We ran hybrid DFT (HSE06) on a two-dimensional crystal of PbBi2Te4 (bilayer, 0° twist, Te over deeper-lying Te) and found that its IP is 5.3 eV.